Computed values

At the GGA-PBEsol level, Rb3NiO2 (space group P42/mnm) (+1.5% uniaxial strain along [110]) shows a V/N of 24 Å3/atom.

At the r²SCAN level, In2B3AsSb4 (space group R3m) shows a computed band gap Eg of 0.0 eV.

At the r2SCAN+D3(BJ)-ATM level, CuTi4Al5 (space group P4/mmm) shows an electronic density of states near the Fermi level (within about 0.2 eV) of 0.648 states/eV per atom.

At the GGA-PBEsol level, Ru4NiCu3Al8 (space group Amm2) ((010)-plane biaxial strain: +1%) shows an electronic density of states near the Fermi level (within about 0.4 eV) of 0.355 states/eV per atom, an E_strain of 2.248 meV per atom and an average of the two in-plane principal stresses (tension taken as positive) of 2.845 GPa.

According to r²SCAN, Co3RuNi4Si4 (space group P-1) (-2% biaxial strain in the (100) plane) has a longest Si bond length in the first coordination shell of 2.783 angstrom and a strain along the (100) plane normal of 2.190 %.

According to DFT-LDA, FeCo2Ga (space group P4/mmm) has an element-resolved orbital moment for the most magnetic element of 0.081 Bohr magnetons.

According to r²SCAN, a free-standing 2D crystal of GaB3N2P2 (εyy = +2%, other strain components zero, y in-plane and ⊥ shortest lattice vector) (remark: doubtful) has an E_vac − E_VBM of 5.3 eV.

According to r²SCAN, GaSb (space group Pa-3) (+1.6% biaxial (111) strain at constant perpendicular cell length) has an average nearest-neighbor distance of 2.642 angstrom, a shortest center-to-vertex distance in the Ga coordination polyhedron of 2.637 angstrom and a longest Ga bond length in the first coordination shell of 2.748 angstrom.

At the MS-PBEl level, SrCu2PbSb2 (space group P-3m1) shows a V/N of 25 Å3/atom.

At the GGA-PBEsol level, Y3CoZn2 (space group P4/mmm) (pressure: 1 GPa) (remark: doubtful: the average over energy may be far from the value at the Fermi level itself, and can even change the other way) shows an electronic density of states near the Fermi level (within about 0.2 eV) of 0.778 states/eV per atom.

According to HSE, Mg3MnO4 (space group Pmmm) ((010)-plane biaxial strain: +0.8%) has a computed band gap Eg of 3.8 eV.

At the r²SCAN level, ZrRuFeGe (space group F-43m) shows a VRH shear modulus G of 103.2 GPa, a polycrystalline Young's modulus (Hill) of 266.3 GPa, a C11 of 362.2 GPa, a C12 of 135.9 GPa and a C44 of 97.07 GPa.